rock-salt caesium chloride [Fm-3m]
functional: r2SCAN+rVV10
density: 3.37 g/cm³
energy above competing phases: 39 meV/atom
cohesive energy: 3.35 eV/atom
observed: density = 3.23 g/cm³ (halite type, high-temperature phase); CsCl (Pm-3m): cohesive energy = 154 kcal/mol (298 K)

Pb2InZnBa [I4mm]
functional: r2SCAN
volume: 30.1 Å³/atom

Tl2Ge2Se5 [C2/c]
functional: r2SCAN+rVV10
mean electron effective mass: 1.03 m_e

Ca5Sb2O2 [I4/mmm]
functional: HSE06
volume: 23.9 Å³/atom

Ni3UO6 [R3]
functional: r2SCAN+U
density: 7.60 g/cm³
energy above competing phases: 44 meV/atom

scandium(III) chromate [R-3]
functional: r2SCAN
volume: 17.1 Å³/atom

PTeI [P3m1]
functional: optB86b-vdW
computed band gap: 0.75 eV

PbFCl-type calcium hydride bromide
functional: r2SCAN+rVV10
density-of-states mass of the electrons: 0.89 mₑ
electron mass in the lightest direction: 0.55 mₑ
electron mass in the heaviest direction: 2.69 mₑ
electrons' distance to the next band at their edge: 0.70 eV
density-of-states mass of the holes: 1.46 mₑ
hole mass in the lightest direction: 0.47 mₑ

ZnGe2Se3 [R3m]
functional: HSE06
computed band gap: 1.36 eV

Pb5Li8 [I4/mmm]
functional: PBEsol
density: 6.91 g/cm³
states at Fermi level: 0.29 per eV per atom

Li4H3F [P-6m2]
functional: PBEsol
volume: 9.3 Å³/atom

VTiC2 [R-3m]
functional: PBEsol
logarithmic mean energy of the phonons that couple: 40.8 meV
London penetration depth without defects: 50 nm
coherence length without defects: 166 nm
spread of the superconducting gap over the Fermi surface: 65 %
product of λ and the phonons' mean square energy: 1255 meV²

Mg5Ca7Te4O24 [P2]
functional: r2SCAN
formation energy: -2.50 eV/atom

CrLi2O3 [Immm]
functional: r2SCAN+U
largest atomic moment: 1.81 μB
magnetisation: 0.48 T
size of the spin polarisation at Fermi level: 100 %
lead of parallel spins over the best other order: 6 meV per magnetic atom

BeNiLu2B8 [Amm2]
functional: r2SCAN
net magnetic moment: 0.07 μB/atom

Re2Si [Pnma]
functional: r2SCAN
density: 16.12 g/cm³
energy above competing phases: 19 meV/atom
cohesive energy: 6.82 eV/atom
states at Fermi level: 0.52 per eV per atom